Computed values

Formula, Space group, Theory, Remark, Hole mass (harmonic mean over directions) [m_e]
SnSeO5, C2/c, PBEsol, doubtful, 2.799
TlSbF6, No. 148, PBEsol+SOC, -, 3.164